{"formula": "rhombohedral NaBiS2 (sodium bismuth sulfide)", "sg": "R-3m, #166", "case": "(11-20) surface, 6.0 Å film", "xc": "DFT (PBEsol)", "electron affinity [eV]": 4.0}
{"formula": "monoclinic Pt2SSe3", "sg": "Pm, #6", "case": "nanosheet, 1 layer", "xc": "r2SCAN+D3(BJ)", "remark": "doubtful", "electron affinity [eV]": 4.3}
{"formula": "BiSb3Se2Te4", "case": "sheet", "xc": "DFT (PBE)", "electron affinity [eV]": 4.5}
{"formula": "Bi2Sb2As2Se2Te7", "case": "nanosheet", "xc": "DFT (PBE)", "remark": "doubtful", "electron affinity [eV]": 4.6}
{"formula": "InGaAlAs3", "sg": "Imm2", "case": "(010) surface, 10.3 Å film", "xc": "PBE0@PBE", "electron affinity [eV]": 3.6}
{"formula": "stishovite (silica)", "case": "(100) surface, 8.5 Å film", "xc": "optB88-vdW", "electron affinity [eV]": 4.5, "experiment": "SiO2 (amorphous): electron affinity = 0.9 eV (298 K)"}
{"formula": "trigonal Al2YN3 (10-10)", "sg": "P-3m1, #164", "case": "13.4 Å film", "xc": "r2SCAN meta-GGA", "electron affinity [eV]": 1.7}
{"formula": "W3TeSe5", "case": "nanosheet", "xc": "r2SCAN meta-GGA", "remark": "doubtful", "electron affinity [eV]": 3.5}
{"formula": "rhombohedral Zn5S2Se2Te (11-20)", "sg": "R3m, #160", "case": "7.9 Å film", "xc": "DFT (PBE)", "electron affinity [eV]": 3.1}
{"formula": "Hg2CdTe3", "case": "(010)-oriented slab, about 14 Å thick ({110} on the underlying cubic axes)", "xc": "RPBE", "electron affinity [eV]": 4.3}
{"formula": "AsP", "case": "nanosheet", "xc": "r2SCAN+rVV10", "electron affinity [eV]": 4.0}
{"formula": "orthorhombic Li2GeO3 (lithium metagermanate)", "sg": "Cmc2_1, #36", "case": "(100) surface, 9.7 Å film", "xc": "PBE+D3(BJ)", "electron affinity [eV]": 2.1}
{"formula": "BiSbSTe2", "case": "nanosheet", "xc": "HSE06 hybrid DFT", "electron affinity [eV]": 4.2}
{"formula": "Ge4I5Br3", "case": "nanosheet", "xc": "r2SCAN meta-GGA", "remark": "doubtful", "electron affinity [eV]": 3.7}
{"formula": "wurtzite gallium phosphide (10-10)", "sg": "P6_3mc, #186", "case": "6.6 Å film", "xc": "DFT (PBE)", "electron affinity [eV]": 3.8, "experiment": "GaP (F-43m): electron affinity = 4 eV (300 K)"}
{"formula": "skippenite (Bi2Se2Te)", "sg": "R-3m", "case": "sheet, 3 layers", "xc": "r2SCAN+D3(BJ)", "electron affinity [eV]": 4.7}
{"formula": "tetragonal Sn2CdBeP4 (100)", "sg": "I-4, #82", "case": "5.7 Å film", "xc": "DFT (PBE)", "electron affinity [eV]": 3.7}
{"formula": "Mo2SSe3", "sg": "P2/m", "case": "sheet, 3 layers", "xc": "vdW-DF-cx", "remark": "doubtful", "electron affinity [eV]": 4.1}
{"formula": "rhombohedral AlInPAs (11-20)", "sg": "R3m, #160", "case": "4.1 Å film", "xc": "HSE06 hybrid DFT", "electron affinity [eV]": 3.4}
{"formula": "CuPt-ordered In2PAs (11-20)", "sg": "R3m, #160", "case": "4.2 Å film", "xc": "r2SCAN meta-GGA", "electron affinity [eV]": 3.5}
{"formula": "BN (boron nitride)", "case": "nanosheet", "xc": "DFT (PBE)", "electron affinity [eV]": 1.2}
{"formula": "marcasite-type osmium diphosphide (010)", "case": "11.8 Å film", "xc": "AM05", "electron affinity [eV]": 4.7}
{"formula": "rhombohedral In2S3 (indium(III) sulfide)", "sg": "R-3c, #167", "case": "(0001) surface, 11.7 Å film", "xc": "DFT (PBEsol)", "electron affinity [eV]": 5.9}
{"formula": "monoclinic Al4GaAs5 (010)", "sg": "Cm, #8", "case": "6.0 Å film", "xc": "r2SCAN meta-GGA", "electron affinity [eV]": 4.9}
{"formula": "monoclinic KSbO2 (001)", "sg": "C2/c, #15", "case": "4.6 Å film", "xc": "DFT (PBEsol)", "electron affinity [eV]": 2.3}
{"formula": "trigonal Cd2MgTe3 (11-20)", "sg": "P3m1, #156", "case": "9.3 Å film", "xc": "HSE06 hybrid DFT", "electron affinity [eV]": 3.5}
{"formula": "Pt2Sn2S3Se5", "case": "nanosheet", "xc": "DFT (PBEsol)", "remark": "doubtful", "electron affinity [eV]": 4.6}
{"formula": "orthorhombic TiO2 (titanium dioxide)", "sg": "Pnma, #62", "case": "(001) surface, 13.5 Å film", "xc": "r2SCAN meta-GGA", "electron affinity [eV]": 3.8, "experiment": "TiO2 (phase not stated): electron affinity = 4.2 eV (approximate, solar cell photoanode)"}
{"formula": "orthorhombic Ge2N2O (010)", "sg": "Cmc2_1, #36", "case": "11.7 Å film", "xc": "DFT (PBE)", "electron affinity [eV]": 4.9}
{"formula": "trigonal ZrSSe", "sg": "P3m1, #156", "case": "nanosheet, 1 layer", "xc": "PBE+D3(BJ)", "electron affinity [eV]": 5.1}
{"formula": "2H beta-gallium selenide", "case": "nanosheet, 3 layers", "xc": "PBE+D3(BJ)", "electron affinity [eV]": 4.0, "experiment": "GaSe (phase not stated): electron affinity = 3.35 eV"}
{"formula": "SrTe (strontium telluride)", "case": "(001)-oriented slab, about 13 Å thick, with Ba for the outermost Sr", "xc": "DFT (PBE)", "electron affinity [eV]": 2.5}